{"formula": "Nb-Mo-Pt-Cu compound NbMo4Pt2Cu", "sg": "P-4m2", "case": "neutral antisite Mo on the Nb sublattice, 32-atom cell", "xc": "DFT-PBEsol", "DOS near E_F (about ±0.4 eV) [states/eV per atom]": 0.742}
{"formula": "Nb-Pd-Au compound NbPd14Au", "sg": "P4/mmm", "xc": "mBEEF", "DOS near E_F (about ±0.4 eV) [states/eV per atom]": 1.038}
{"formula": "Ti-Cu-Al compound TiCuAl4", "sg": "I4/mmm", "case": "Ag atom occupying a Cu lattice site, 1 in 4", "xc": "DFT-r2SCAN", "DOS near E_F (about ±0.4 eV) [states/eV per atom]": 0.739}
{"formula": "FeGe2", "sg": "I4/mcm", "xc": "HISS", "DOS near E_F (about ±0.4 eV) [states/eV per atom]": 0.257, "spin polarization near the Fermi level [%]": 21.00, "maximum atom-resolved spin moment [μ_B]": 2.846, "experiment": "ordered moment 1 μB (for Fe, 4.2 K, approximate)"}
{"formula": "Cu-Al compound Cu7Al", "sg": "Fm-3m", "case": "Ga atom occupying an Al lattice site, 1 in 4", "xc": "BEEF-vdW", "DOS near E_F (about ±0.4 eV) [states/eV per atom]": 0.285}
{"formula": "Zr-Au-Al compound ZrAuAl2", "sg": "P4/mmm", "xc": "rVV10", "DOS near E_F (about ±0.4 eV) [states/eV per atom]": 0.405}
{"formula": "V-Ru compound V2Ru3", "sg": "I4/mmm", "case": "Ti atom occupying a vanadium lattice site, 1 in 10", "xc": "DFT-PBEsol", "DOS near E_F (about ±0.4 eV) [states/eV per atom]": 0.890}
{"formula": "Sr-Au-Ga compound SrAu6Ga4", "sg": "P-6m2", "case": "Sn atom occupying a Ga lattice site (9-fold site), 1 in 12", "xc": "DFT-HSE06", "DOS near E_F (about ±0.4 eV) [states/eV per atom]": 0.286}
{"formula": "Pt-Al compound Pt3Al", "sg": "Pm-3m", "case": "Si atom occupying a Pt lattice site, 8.33% Si", "xc": "DFT-r2SCAN", "DOS near E_F (about ±0.4 eV) [states/eV per atom]": 0.236}
{"formula": "indium sulfide In3S4", "sg": "I4_1/amd", "xc": "DFT-PBEsol", "DOS near E_F (about ±0.4 eV) [states/eV per atom]": 0.329}
{"formula": "ruthenium manganese sulfide RuMn3S6", "sg": "R-3", "xc": "DFT-HSE06", "remark": "not the ground state", "DOS near E_F (about ±0.4 eV) [states/eV per atom]": 0.263, "spin polarization near the Fermi level [%]": 88.36, "maximum atom-resolved spin moment [μ_B]": 3.652}
{"formula": "La2CoCuC", "sg": "P4/mmm", "case": "Ag substituting for Cu, 1 in 6", "xc": "r²SCAN+SOC", "DOS near E_F (about ±0.4 eV) [states/eV per atom]": 0.555}
{"formula": "Ag4Sc4CdIn3Al4", "sg": "Immm", "xc": "DFT-r2SCAN", "DOS near E_F (about ±0.4 eV) [states/eV per atom]": 0.537, "ΔE_mix vs. Pmmm AgScInAl and Pmmm AgScCdAl [meV/atom]": 0.478}
{"formula": "Zr4InC2Se", "sg": "P-6m2", "case": "neutral antisite In on the Se sublattice, 32-atom cell", "xc": "HSEsol", "DOS near E_F (about ±0.4 eV) [states/eV per atom]": 0.227}
{"formula": "strontium silver copper germanide SrAgCuGe2", "sg": "F222", "xc": "DFT-r2SCAN", "DOS near E_F (about ±0.4 eV) [states/eV per atom]": 0.330}
{"formula": "V-W-Rh compound VWRh6", "sg": "P-6m2", "case": "neutral C interstitial, 24-atom cell", "xc": "rev-vdW-DF2", "DOS near E_F (about ±0.4 eV) [states/eV per atom]": 0.742}